[PBEsol + Boltzmann transport with a constant mean free path] IrGe (Pnma, No. 62), r2SCAN-optimized geometry with lattice parameters b < a < c (remark: the same calculation in r2SCAN missed its lab check; so anisotropic that a polycrystal's value can lie far from the mean): Hall carrier concentration nH at 295 K (from the magnitude of the mean RH) = 4.32 ×10²² cm⁻³, Hall mobility per nanometre of carrier mean free path (T = 295 K) = 1.30 cm²/(V s)
[HSE06 + Boltzmann transport with a constant mean free path] RhSn2 (Cmce, No. 64), r2SCAN-relaxed structure, b < c < a (remark: the same calculation in r2SCAN missed its lab check; so anisotropic that a polycrystal's value can lie far from the mean): Hall carrier concentration nH at 295 K (from the magnitude of the mean RH) = 0.913 ×10²² cm⁻³, Hall mobility per nanometre of carrier mean free path (T = 295 K) = 3.14 cm²/(V s)
[LAK + Boltzmann transport with a constant mean free path] LaPdHg (P-62m), r2SCAN structure (remark: the same calculation in r2SCAN missed its lab check): Hall carrier concentration nH at 295 K (from the magnitude of the mean RH) = 14.7 ×10²² cm⁻³, Hall mobility per nanometre of carrier mean free path (T = 295 K) = 0.239 cm²/(V s)
[HSE06 + Boltzmann transport with a constant mean free path] lanthanum ditelluride (Pma2, No. 28), r2SCAN-optimized geometry with lattice parameters b < a < c (remark: the same calculation in r2SCAN missed its lab check; without dispersion, so weakly bound layers or chains may lie too far apart; its Fermi surface is small, so slight doping could change this greatly; so anisotropic that a polycrystal's value can lie far from the mean): Hall carrier concentration nH at 295 K (from the magnitude of the mean RH) = 0.00701 ×10²² cm⁻³, Hall mobility per nanometre of carrier mean free path (T = 295 K) = 9.39 cm²/(V s)
[r²SCAN + Boltzmann transport with a constant mean free path] LaIrSi (P213, No. 198), structure optimized with r2SCAN (remark: this method missed its lab check): Hall carrier concentration nH at 295 K (from the magnitude of the mean RH) = 0.733 ×10²² cm⁻³, Hall mobility per nanometre of carrier mean free path (T = 295 K) = 2.53 cm²/(V s)
[r²SCAN + Boltzmann transport with a constant mean free path] HfPtGa (P-62c), r2SCAN structure (remark: this method missed its lab check; so anisotropic that a polycrystal's value can lie far from the mean): Hall carrier concentration nH at 295 K (from the magnitude of the mean RH) = 1.05 ×10²² cm⁻³, Hall mobility per nanometre of carrier mean free path (T = 295 K) = 1.51 cm²/(V s)
[HSE06 + Boltzmann transport with a constant mean free path] NaAlGe (P4/nmm, No. 129), structure optimized with r2SCAN (remark: the same calculation in r2SCAN missed its lab check; so anisotropic that a polycrystal's value can lie far from the mean): Hall carrier concentration nH at 295 K (from the magnitude of the mean RH) = 0.0290 ×10²² cm⁻³, Hall mobility per nanometre of carrier mean free path (T = 295 K) = 19.4 cm²/(V s)
[HSE06 + Boltzmann transport with a constant mean free path] Ca2MgPt2 (Immm), r2SCAN structure, axes a < b < c (remark: the same calculation in r2SCAN missed its lab check): Hall carrier concentration nH at 295 K (from the magnitude of the mean RH) = 6.03 ×10²² cm⁻³, Hall mobility per nanometre of carrier mean free path (T = 295 K) = 0.699 cm²/(V s)